Calculated properties

Crystal & Space group & Case & lab value & Method & Remark & Surface energy [J/m^2] \\
\hline
(110)-oriented HfTaSi surface & Fmmm & 4.5 Å thick film & - & MACE-MPA-0 (machine-learned potential) & - & 1.96 \\
(11-20)-oriented CoAgCu surface & P3m1 & 5.3 Å thick film & - & MACE-MPA-0 (machine-learned potential) & not the ground state & 1.15 \\
(010)-oriented Cd₃SeTe₂ surface & Imm2 & 13.5 Å thick film & - & PBEsol & - & 0.26 \\
(11-20)-oriented NbSiC₂ surface & R3m & 9.6 Å thick film & - & PBE & doubtful: it includes the strain energy of another functional's geometry & 1.69 \\
(110)-oriented ScTaGa₂As₂ surface & F222 & 6.6 Å thick film & - & PBE+rVV10L & doubtful: it includes the strain energy of another functional's geometry & 1.27 \\
(001)-oriented Sr₂PdO₃ surface & Immm & 12.7 Å thick film & - & r2SCAN & - & 0.73 \\
(11-20)-oriented ordered Mg₀.₅Zn₀.₅O surface & P3m1 & 9.9 Å thick film & - & MACE-MPA-0 (machine-learned potential) & - & 1.13 \\
(10-11)-oriented AuAg₂ surface & P-3m1 & 12.0 Å thick film & - & revPBE & doubtful: it includes the strain energy of another functional's geometry & 0.56 \\
(010)-oriented ordered In₀.₄Ga₀.₂Al₀.₄P surface & Cm & 4.0 Å thick film & - & PBE & - & 0.56 \\
(100)-oriented ordered Mg₀.₆Zn₀.₄O surface & C2/m & 4.3 Å thick film & - & PBEsol & - & 2.58 \\
In & I4/mmm & (101) surface, 16.6 Å film & In (I4/mmm): mean surface energy = 0.674 J/m² (high temperature, near melting point) & MS2 & doubtful: it includes the strain energy of another functional's geometry & 0.47 \\
(111)-oriented L12 Zr₃Al surface & - & 10.1 Å thick film & - & PBE & - & 1.71 \\
(110)-oriented Li₂AuGa surface & F-43m & 8.7 Å thick film & - & LDA & doubtful: it includes the strain energy of another functional's geometry & 1.13 \\
(10-10)-oriented AuZnGa surface & P-62m & 6.3 Å thick film & - & r2SCAN & - & 0.86 \\
Pt2CdSn & P-6m2 & (11-20) surface, 4.1 Å film & - & PBE & - & 0.92 \\
(100)-oriented monoclinic GaAlO₃ surface & C2/m & 11.7 Å thick film & - & PET-MAD-S 1.6 (machine-learned potential) & - & 0.83 \\
(100)-oriented ordered In₀.₅Ga₀.₅S surface & Pmn2₁ & 5.7 Å thick film & - & WC & doubtful: it includes the strain energy of another functional's geometry & 0.77 \\
(001)-oriented ordered Sn₀.₅Ge₀.₅O₂ surface & P-42₁m & 12.2 Å thick film & - & AM05 & doubtful: it includes the strain energy of another functional's geometry & 2.14 \\
zinc-blende CdTe & F-43m & (110) surface, 11.6 Å film & - & PET-OMAD-S (machine-learned potential) & - & 0.26 \\
SnGe2SeTe2 & P3m1 & (11-20) surface, 4.2 Å film & - & PBEsol & - & 0.27 \\
Sc4InN5 & C2/m & (100) surface, 4.6 Å film & - & PBE & doubtful: it includes the strain energy of another functional's geometry & 3.19 \\
(10-10)-oriented wurtzite HgSe surface & - & 11.3 Å thick film & - & PET-OMAD-S (machine-learned potential) & - & 0.16 \\
(11-20)-oriented ordered Zr₀.₅Ti₀.₅N surface & R-3m & 6.3 Å thick film & - & PBE & - & 2.56 \\
C54 TiGe2 & Fddd & (001) surface, 11.0 Å film & - & r2SCAN & doubtful: it includes the strain energy of another functional's geometry & 1.66 \\